Computed values

Formula  Symmetry  System  Functional  Eg (G0W0/r2SCAN) [eV]  Minimum spin-conserving direct band gap (r2SCAN+G0W0) [eV]  CBM exchange splitting ΔEex (G₀W₀/r²SCAN) [eV]  Quasiparticle spin splitting of the VB edge in r²SCAN-based G_0W_0 [eV]
trigonal K3V3O8  #164  start: r²SCAN  G₀W₀@r2SCAN  1.79  1.80  0.00  0.00